[HSE06, on the structure from r2SCAN] GdAu3O6 [P-3m1]: high-frequency dielectric constant (HSE06) = 5.29
[HSE06, on the structure from r2SCAN] orthorhombic-I HfO2: high-frequency dielectric constant (HSE06) = 4.45; vs experiment: HfO2 (phase not stated): electronic permittivity = 4 (from refractive index squared)
[HSE06, on the structure from r2SCAN] ordered Sr0.5Ca0.5O2 [C2/m, #12]: high-frequency dielectric constant (HSE06) = 3.02
[HSE06, on the structure from r2SCAN+U] Cr9O14 (chromium oxide) [R32, #155]: high-frequency dielectric constant (HSE06) = 5.11
[HSE06, on the structure from r2SCAN+D4] GeSe [Cmc21, #36]: high-frequency dielectric constant (HSE06) = 11.50
[HSE06, on the structure from r2SCAN+rVV10] InMo3Tc3Se8 (indium molybdenum technetium selenide) [R3, #146]: high-frequency dielectric constant (HSE06) = 15.08
[HSE06, on the structure from r2SCAN+rVV10] zinc-blende GaSb [F-43m, #216]: high-frequency dielectric constant (HSE06) = 13.71; vs experiment: electronic permittivity = 14.4 (table mostly at 300 K)
[HSE06, on the structure from r2SCAN] NaGdMnTiO6 [Pc, #7]: high-frequency dielectric constant (HSE06) = 5.83
[HSE06, on the structure from r2SCAN+D4] 2H-MoTe2: high-frequency dielectric constant (HSE06) = 14.75; vs experiment: electronic permittivity = 20.3 (2H, in the basal plane, infrared reflectivity)
[HSE06, on the structure from r2SCAN] Sr2ZrTi(BO3)4 [R-3, #148]: high-frequency dielectric constant (HSE06) = 3.28
[HSE06, on the structure from r2SCAN] La3Ti2Ge2Si2N11 [Pba2]: high-frequency dielectric constant (HSE06) = 5.56
[HSE06, on the structure from PBE0] Lu4HfO8 (lutetium hafnium oxide) [Cmc21, #36]: high-frequency dielectric constant (HSE06) = 3.35